At the DFT (r2SCAN) level, an O atom (bonded to 1 In and 2 Ga; 2.76 Å from the defect) (the higher in shift of 2 such) at an O vacancy holding two H (charge +2; as one H on metal and a hydroxyl; the missing O was bonded to 2 In, 1 Ga and 1 Zn; nearest metals Ga at 1.7 Å, Zn at 2.0 Å, In at 2.6 Å, In at 2.9 Å and Ga at 3.1 Å) in low-density amorphous structure of InGaZnO₄ at 5.53 grams per cubic centimetre (remark: not checked against measurements; a learned potential made the glass; without the cell's charged background, about 0.2 eV higher per unit of positive charge; with the core hole its sign may differ) shows an initial-state ΔBE(O 1s) vs. the O mean in the defect-free film of 0.72 eV and an O 1s BE shift (initial state only, same atom, defective minus pristine) of 0.24 eV.